Q: What does DFT (LDA) give for Ce-substituted Pca2₁ Hf₀.₂₅Zr₀.₇₅O₂, 3.12% of cation sites (zero stress, single Zr₂₄Hf₇CeO₆₄ SQS, single domain, axis 1 ∥ long axis, axis 3 ∥ P (fluorite reference)) (remark: not checked against measurements)?
A: The piezoelectric stress constant e33 is -1.79 C/m2, the piezoelectric stress constant e31 is -1.20 C/m2, the piezoelectric stress constant e32 is -1.65 C/m2, the piezoelectric stress constant e15 is -0.16 C/m2 and the piezoelectric stress constant e24 is 0.76 C/m2.

Q: What does hybrid DFT (HSE06) give for As on N's site in β-Si3N4 in P63/m (charge +1, spin 1/2, on the N site with 3 Si at a mean 1.73 Å, about C3h symmetry, nucleus: N with 3 Si at 1.73 Å, 5.77 Å from the atom with the most spin, mean of 2 alike) (remark: this charge is never the stable one)?
A: The ¹⁴N Fermi contact hyperfine constant is 0.56 MHz, the axial part b of the ¹⁴N hyperfine interaction (A∥ = a_iso + 2b) is 0.32 MHz, the ¹⁴N NQCC is -2.23 MHz, the η is 0.00, the net spin within the atom's Voronoi cell is 0.005 electrons and the integrated p spin density inside the atomic PAW sphere is 0.004 electrons.

Task: estimate the DFT-PBEsol result for polar orthorhombic (Pca21) Hf0.5Zr0.5O2 with Y on 6.25% of the cation sites and compensating vacancies on 1.56% of the O sites ((001) film at +2% biaxial strain, one quasi-random Hf15Zr15Y2O63 cell) (remark: not checked against measurements).
Answer: mean static k value at fixed strain 26.6, ε_zz^S (static, z along the film normal) 27.4, mean high-frequency relative permittivity 5.23, static dielectric constant along the long a axis at fixed strain 22.5, low-frequency dielectric constant along [010], clamped cell 30.0 and ε_33^S (static, polar axis c) 27.4

Q: What does ωB97X-D3(BJ) give for gaseous HMe-amd (name: N,N'-dimethylacetamidine)?
A: The zero-point energy correction is 3.885 eV.

Task: estimate the r2SCAN+rVV10 result for the band of the antisymmetric C-H stretch of CH3 bonded to N (mixed with the antisymmetric C-H stretch of CH3 bonded to C; the higher in wavenumber of 2 such; 6 modes per cell) at the reacting site after the step Hf(NEtMe)4 → Hf(NEtMe)3* + NEtMe* on clean (100) face of silicon with p(2×2)-ordered buckled dimers (lateral cell size 1.2 nm²) (remark: the product may have lower forms).
Answer: bond length averaged over the stretching bonds 1.095 Å, longitudinal Cartesian force constant between the bonded atoms 29.1 eV/Å² and band composition (share of the assigned motion) 79 %

Task: estimate the ωB97M-V//ωB97X-D3(BJ) result for the gas-phase dissociation RuCpCl(CO)⁻ → RuCp(CO)⁻ + Cl (remark: not checked against measurements).
Answer: E_diss at 0 K 4.71 eV

Task: estimate the r2SCAN+rVV10 result for a substrate-free brookite-type TiO₂ film ((001) orientation, 6 cation layers) (Miller indices based on a 9.2 × 5.4 × 5.1 Å unit cell, each surface carrying 2 extra O in peroxide form per 50 Å² cell) (remark: not checked against measurements).
Answer: interlayer relaxation between cation layers 1 and 2 relative to the bulk (numbered from the surface with the higher vacuum level) 0.8 %, interlayer relaxation between cation layers 2 and 3 relative to the bulk (numbered from the surface with the higher vacuum level) -0.1 %, interlayer relaxation between cation layers 3 and 4 relative to the bulk (numbered from the surface with the higher vacuum level) 0.1 %, interlayer relaxation between cation layers 4 and 5 relative to the bulk (numbered from the surface with the higher vacuum level) -0.3 % and interlayer relaxation between cation layers 5 and 6 relative to the bulk (numbered from the surface with the higher vacuum level) 1.1 %

Task: estimate the r2SCAN+rVV10 result for a surface O atom (bonded to 2 Zn, and to Cl of the adsorbate; 0.9 Å below the adsorbate-free surface's top heavy atom) beside reacted Cl2 (split into Cl (on Zn) and Cl (on O and Zn)) on clean surface of InGaZnO₄ in the amorphous phase (adsorbed at a surface density of 0.86 × 10¹⁴ per cm²) (remark: one small patch, and a learned potential made the glass; other products may be lower).
Answer: shortest O–Zn bond length 1.99 Å, maximum O–Zn bond length 2.01 Å and O–Cl(ads) bond length 1.69 Å

Task: estimate the DFT (r2SCAN) result for an extra La atom in amorphous SiO2 with one OH group to six Si (charge +1, mean over cells) (remark: the glass is a bond-switching model).
Answer: Bader net charge q_B of La at the initial site of the migration path 2.24 e, N↑ − N↓ in the initial state of migration 0 Bohr magnetons, NN distance of La (initial state, IS, of the migration path) 2.15 Å and host strain energy at the start of the migration path 7.69 eV

Task: estimate the PBE0-D3(BJ) result for the gas-phase reaction GaEt3 + HF → GaEt2F + C2H6.
Answer: absolute value of the TS imaginary frequency 828 cm⁻¹, d_TS(F-H), breaking bond 1.111 Å, d_TS(Ga-C), breaking bond 2.160 Å, C-H distance of the forming bond at the TS 1.477 Å and Ga-F distance of the forming bond at the TS 2.121 Å

Task: estimate the LAK with a full core hole on r2SCAN geometries result for the mean spectrum of 8 random O atoms in amorphous In-Ga-Zn oxide (In:Ga:Zn = 4:2:3) (defect-free, quenched sample 1, 1 eV broadening, energy scale calibrated to ZnO's measured peak) (remark: such values missed their lab check; a learned potential made the glass).
Answer: oxygen K-edge photoabsorption onset (defined by σ reaching 0.25 Mb) 531.65 eV, centroid energy of the O K-edge absorption spectrum between 528 and 548 eV 538.54 eV, O K-edge NEXAFS peak position (1st of 2) 533.6 eV and O K-edge NEXAFS peak energy (2nd peak out of 2) 538.4 eV

Task: estimate the PBEsol on r2SCAN+rVV10 geometries result for a substrate-free Hf₀.₅Zr₀.₅O₂ film with a thickness of 4 cation layers, cut parallel to the (011) plane of the polar Pca21 crystal (polar axis c, Hf and Zr in alternate planes, 1×2 cell, with 1 × (O²⁻ added on the positive face and O²⁻ taken off on the negative face) per 75 Å² cell, faces named by its polarization as cut) (remark: not checked against measurements).
Answer: E(parent bulk) − E(monoclinic P21/c bulk) 55.2 meV per cation

Q: What does B2GP-PLYP-D3(BJ)//ωB97X-D3(BJ) give for the gas-phase ion-pair formation e⁻ + Ru(EtCp)Me(CO)2 → Ru(EtCp)(CO)2⁺ (rearranged) + CH3⁻ + e⁻ (remark: not checked against measurements)?
A: The E_th (thermochemical, 0 K) is 9.08 eV.

Q: What does transition-state theory on r2SCAN+rVV10 give for the reaction [C2H5O]* + Hf(NMe2)4 → NMe2* + [C2H5O]Hf(NMe2)3 (Hf(NMe2)4 = tetrakis(dimethylamido)hafnium) at a full inhibitor layer of ethanol (bound by EtOH + OH* → C2H5O* + H2O; 4.5 per nm²) on hydroxylated m-ZrO₂(1̄11) with 4.5 bridging OH/nm² (in-plane cell area 1.33 nm², pressure of the gas 10 Pa) (remark: not checked against measurements; from a constrained structure, not a true saddle; other bonds change too; with estimated vibrations)?
A: The common logarithm of the net per-site reaction rate in s⁻¹ at 150 °C, competition from other reactions ignored is -16.9, the common logarithm of the net per-site reaction rate in s⁻¹ at 250 °C, competition from other reactions ignored is -15.2 and the common logarithm of the net per-site reaction rate in s⁻¹ at 350 °C, competition from other reactions ignored is -14.1.

Q: What does r2SCAN ΔSCF on r2SCAN+rVV10 geometries give for an I atom (bonded to 2 Ni and 2 Al of the surface) of reacted TiI4 (split into I3Ti (on Ni) and I (on Al and Ni)) on bare, unpassivated (110) NiAl (adsorbed at a surface density of 1.08 × 10¹⁴ per cm²) (remark: its lab check passed, but had no case like this; other products may be lower)?
A: The I 3d5/2 core-level binding energy (CLBE, Fermi-level reference, aligned to one measured peak) is 619.92 eV.

Q: What does scalar-relativistic r2SCAN give for the Cu + Ir system (two neutral atoms in free space) (minimum-energy electronic state among those found)?
A: The highest occupied one-electron energy level at an internuclear separation of 0.8 Å is -4.98 eV, the highest occupied one-electron energy level at an internuclear separation of 0.9 Å is -4.87 eV, the highest occupied one-electron energy level at an internuclear separation of 1 Å is -4.75 eV, the highest occupied one-electron energy level at an internuclear separation of 1.1 Å is -4.64 eV, the highest occupied one-electron energy level at an internuclear separation of 1.2 Å is -4.55 eV and the highest occupied one-electron energy level at an internuclear separation of 1.3 Å is -4.51 eV.

Task: estimate the DFT (r2SCAN) result for polar orthorhombic (Pca21) Hf0.5Zr0.5O2 with Er on 18.8% of the cation sites and compensating vacancies on 4.69% of the O sites (stress-free, one quasi-random Hf13Zr13Er6O61 cell, single domain, axis 1 the long one and 3 along the polarization as counted from fluorite) (remark: not checked against measurements; the polar phase is strongly distorted; a more distorted form of the stress-free polar phase is lower).
Answer: d31 0.3 pm/V, d32 -1.8 pm/V, d15 1.3 pm/V and d24 10.0 pm/V

Q: What does RPBE give for interstitial O at the (9 5̄ 4̄ 3̄)/(3̄ 8 5̄ 7̄) asymmetric grain boundary (77°) of hcp Ru (site 3 of 116, sorted from most to least stable with an ML potential, 1.09 solute atoms nm⁻²) (remark: not checked against measurements)?
A: The segregation energy, E_seg = E(segregated) − E(most stable site in bulk Ru) is -2.15 eV.

Q: What does r2SCAN+rVV10//rev-vdW-DF2 give for CNH₂* → CNH* + H* on the Si-terminated NbSi₂(101̄2) surface (remark: the same calculation in rev-vdW-DF2 missed its lab check; the surface itself rearranges)?
A: The forward barrier E_a,fwd, referenced to the adsorbed reactant is 1.08 eV.

Q: What does HISS give for H at an interstitial site in amorphous Ga-Zn oxide (Ga:Zn = 5:1 at. ratio) (sample #4 (174 atoms), Fermi level at the CBM, relative to ½H₂) (remark: a learned potential made the glass; not checked against measurements)?
A: The lowest defect formation energy over all sites, charge state +1 is -0.07 eV and the defect formation energy at the lowest-energy site (q = -1, only the hydride counted for q = -1) is -0.02 eV.

Task: estimate the LAK on r2SCAN geometries result for an O atom (bonded to 1 In, 1 Ga and 1 Zn at 1.84 to 2.20 Å) in amorphous In-Ga-Zn oxide (In:Ga:Zn = 3:1:1) (defect-free, quenched sample 3) (remark: such values missed their lab check; a learned potential made the glass).
Answer: C_Q (e²qQ/h) of ¹⁷O -3.01 MHz

Q: What does rev-vdW-DF2 give for adsorbed CH on Ir(111) with preadsorbed Si at 16.5 atoms/nm² (simulation cell of 1.03 nm² in the surface plane) (remark: this method missed its lab check on clean surfaces; the surface itself rearranges; the layer rearranges into a lower form than its reference; the layer has a lower arrangement that the search missed; the layer is metastable)?
A: The ΔE_f [CH₄(g)/H₂(g) reference] is -0.06 eV and the shift in adsorption energy vs. the clean surface (positive if weaker) is -0.47 eV.

Q: What does harmonic transition-state theory on r2SCAN+rVV10//rev-vdW-DF2 give for the reaction Al(CH3)3* + TaCl5* → Al(CH3)3Cl* + TaCl4* on Al-terminated Al3Ta(110) (remark: the same calculation in rev-vdW-DF2 missed its lab check on barriers; further bonds break past the saddle)?
A: The log10 of the forward reaction rate per site in s⁻¹ at unit coverages and 200 °C is 5.0, the log10 of the forward reaction rate per site in s⁻¹ at unit coverages and 300 °C is 6.1 and the log10 of the forward reaction rate per site in s⁻¹ at unit coverages and 400 °C is 7.0.

Task: estimate the ωB97M-V//r2SCAN+rVV10 result for methanesulfonic acid adsorbed on OH-terminated amorphous SiO₂ (4.1 OH nm⁻²) (lateral cell area: 1.45 nm²) (remark: not checked against measurements; one patch of a glass that a learned potential made; the slab has a lower form).
Answer: adsorption energy of the intact molecule, negative when bound -1.25 eV